At the r2SCAN level, rhombohedral Fe6CdAg4Cs2F26 [#166] shows a crystal density of 4.52 g/cm3, an energy relative to competing phases of 20 meV per atom and a cohesion energy of 4.03 eV atom⁻¹.
At the r²SCAN+rVV10 level, triclinic In2PdSiSe6 [#2] shows a crystal density of 5.35 g/cm3, an energy relative to competing phases of 21 meV per atom and a cohesion energy of 3.62 eV atom⁻¹.
At the r²SCAN+U level, triclinic Fe22Ni7O40 [#2] shows a crystal density of 5.18 g/cm3 and an energy relative to competing phases of 10 meV per atom.
At the PBEsol level, tetragonal Fe3Mg5H20 [#82] shows a crystal density of 2.65 g/cm3 and an energy relative to competing phases of 19 meV per atom.
At the r²SCAN+rVV10 level, monoclinic Hf3P2S3 [#12] shows a crystal density of 7.19 g/cm3, an energy relative to competing phases of 189 meV per atom, a cohesion energy of 5.95 eV atom⁻¹ and a density of states at the Fermi energy of 0.28 per eV per atom.
At the r²SCAN+rVV10 level, Sn2Ge2Sb5 [R3m] shows a crystal density of 6.12 g/cm3, an energy relative to competing phases of 33 meV per atom, a cohesion energy of 3.20 eV atom⁻¹ and a density of states at the Fermi energy of 0.06 per eV per atom.
At the r2SCAN level, SrHfSnS5 [C2/m] shows a crystal density of 4.86 g/cm3, an energy relative to competing phases of 23 meV per atom and a cohesion energy of 4.75 eV atom⁻¹.
According to r2SCAN, ScFeRu2 [Fm-3m] has a crystal density of 8.64 g/cm3, an energy relative to competing phases of 106 meV per atom, a cohesion energy of 5.52 eV atom⁻¹ and a density of states at the Fermi energy of 0.62 per eV per atom.